Computed values

Q: What does optPBE-vdW give for Mn4GaAl5 (C2/m)?
A: The net moment is 0.9 μB/atom.

Q: What does r²SCAN+D3(BJ)-ATM give for a neutral In vacancy in a sheet of InSe2 (24-atom cell) (remark: doubtful)?
A: The work function is 5.6 eV.

Task: estimate the vdW-DF2 result for manganese on the vanadium site (6-fold site) in Ta-V compound Ta4V9 (R-3m) (site fraction 1/36).
Answer: density of states within about 0.4 eV of the Fermi level 1.252 states/eV per atom

Task: estimate the PET-OMAD-S+D3(BJ) (machine-learned potential) result for ScSbSe3 (R3m).
Answer: volume 23 Å³/atom